With r²SCAN, we obtain for ReNbLaO6 (C2/m, no. 12) a largest site-resolved magnetic moment of 1.20 μB, a magnetic polarization J of 0.00 T and a min(E_non-FM) − EFM of -136 meV per magnetic atom.